{"formula": "N on O's site near the interface of amorphous Al2O3 on amorphous InGaZnO4", "case": "2.7 Å into the amorphous InGaZnO4 from interface 2, at a site bonded to 1 Ga + 2 In + 1 Zn", "xc": "r2SCAN meta-GGA", "remark": "one site in one model; shallow levels aren't counted; the defect moves or rebonds away from this site; includes a wider rearrangement of the stack; a more oxidized form may be more stable", "stable charge state at the VBM of amorphous InGaZnO4 [e]": 5, "q(E_F = E_CBM), a-InGaZnO4 [e]": -1}
{"formula": "InAs (indium arsenide)", "sg": "F-43m, #216", "case": "in tension along [211], other stresses relaxed", "xc": "RPBE", "remark": "the same calculation in r2SCAN missed its lab check", "tensile σ_ideal (first true-stress peak) [GPa]": 7.55}
{"formula": "(V_O + H) near the interface of amorphous SiO2 with overlying orthorhombic Hf0.5Zr0.5O2(100)", "case": "5.7 Å into the amorphous SiO2 from interface 1", "xc": "HSE06 hybrid DFT", "remark": "one site in one model; this method missed its lab check", "isotropic part of the 29Si hyperfine tensor at the atom with the largest spin, charge state 0 [MHz]": -1205.9}
{"formula": "dissociation of adsorbed PtO(CH2CHCH2) into adsorbed Pt(CH2CHCH2) and O on Pt(111)", "xc": "rev-vdW-DF2", "remark": "this method missed its lab check", "energy barrier for the surface reaction from the adsorbed initial state [eV]": 0.02}